{"formula": "cubic Rb₃Sb", "xc": "r²SCAN+rVV10", "heat of formation [eV/atom]": -0.52}
{"formula": "SnHfPbO₆", "sg": "No. 102", "xc": "HSE06+D3", "heat of formation [eV/atom]": -2.06}
{"formula": "InCu₂Tm₂", "sg": "No. 127", "xc": "r2SCAN", "heat of formation [eV/atom]": -0.46}
{"formula": "Al₂NiCo", "sg": "No. 225", "xc": "r2SCAN", "heat of formation [eV/atom]": -0.61}
{"formula": "Heusler SnVCo₂", "xc": "r2SCAN", "heat of formation [eV/atom]": -0.08}
{"formula": "AuPt₂CsS₄", "sg": "No. 65", "xc": "r²SCAN+rVV10", "heat of formation [eV/atom]": -0.52}
{"formula": "Ni3ZnC", "sg": "Pm-3m", "xc": "r²SCAN+rVV10", "heat of formation [eV/atom]": -0.05}
{"formula": "Ga2I3", "sg": "P21/c", "xc": "r²SCAN+rVV10", "heat of formation [eV/atom]": -0.44}
{"formula": "Os3IrB4", "sg": "Pmm2", "xc": "r2SCAN", "heat of formation [eV/atom]": -0.18}
{"formula": "InSrGeH", "sg": "No. 156", "xc": "r²SCAN+rVV10", "heat of formation [eV/atom]": -0.52}
{"formula": "SrAcI5", "sg": "P2/m", "xc": "r²SCAN+rVV10", "heat of formation [eV/atom]": -1.80}
{"formula": "Na2BaCe2As4", "sg": "R-3m", "xc": "r²SCAN+rVV10", "heat of formation [eV/atom]": -1.19}